Computed values

| Compound | Case | Method | Remark | Result |
|---|---|---|---|---|
| near-interface Ga_Hf in an a-HfO2/a-InGaZn4O7 stack | layer: amorphous HfO2, distance from interface 2: 2.1 Å, bonded atoms: 8 O | HSE06 | one site in one model; involves a charge at which the stack's own anions bond to each other; this method missed its lab check; includes rebonding | E − E_V of amorphous InGaZn4O7 for the vertical +2 → +1 transition 2.91 eV; Franck-Condon shift in the final state of the +2 → +1 charge transition 1.78 eV; total mass-weighted displacement, +2/+1 7.5 amu^½ Å |
| InGaZnO4 in the amorphous state | H atom (neighbours Ga at 1.52 Å (which has 3 O); nearest O at 2.32 and 2.63 Å) at an O vacancy holding one H (charge -1; as H on metal; the missing O was bonded to 1 In, 1 Ga and 1 Zn; nearest metals Zn at 1.7 Å, In at 1.9 Å, Ga at 2.3 Å, Ga at 2.6 Å and Ga at 3.1 Å) | r²SCAN | such values missed their lab check, which had only other elements; a learned potential made the glass; it may ionize in a larger cell; metals trap two of the electrons, and in HSE06 such forms are almost never as stable as charge +1 | ²H quadrupole coupling C_Q (eQV_zz/h) 0.083 MHz; asymmetry parameter η of the electric field gradient tensor 0.05 |